Simulation summary

With CCSD(T)//ωB97X-D3(BJ), we obtain for the gas-phase ligand-exchange reaction Si(CH3)4 + SiH2Cl2 → SiCl(CH3)3 + SiH2ClCH3 (remark: not checked against measurements) a ΔH_rxn at 298 K of -25.0 kJ mol⁻¹.

Calculations on the reaction [C6H6N]* + Ru(tmm)(CO)3 → [C6H6N]Ru(tmm)(CO)2* + CO (Ru(tmm)(CO)3 = tricarbonyl(trimethylenemethane)ruthenium) at a full inhibitor layer of aniline (bound by aniline → C6H6N* + H*; 1.4 per nm²) on dried amorphous SiO2, with strained, exposed Si and 1.4 free OH per nm² (1.45 nm² cell) with r2SCAN+rVV10 (remark: not checked against measurements; an unconfirmed saddle; one patch of a glass that a learned potential made; the slab has a lower form) yield an ETS relative to the separated reactants of 1.21 eV and a barrier height measured from the adsorbed state of 1.89 eV.